DFT results

An O atom (bonded to 2 Ga and 1 Zn; 1.97 Å from the defect) at interstitial H (charge -1; as a hydroxyl; nearest metals Zn at 2.4 Å, Ga at 2.4 Å, Ga at 2.5 Å, In at 2.7 Å and Zn at 2.7 Å) in amorphous InGaZnO$_4$ cooled from the melt at 270 K/ps was studied in r²SCAN (remark: such values missed their lab check; a learned potential made the glass; the structure isn't a minimum in HSE06; it may ionize in a larger cell; metals trap two of the electrons, and in HSE06 such forms are almost never as stable as charge +1), where its quadrupole coupling C_Q of ¹⁷O equals 4.92 MHz and its field-gradient asymmetry η equals 0.63.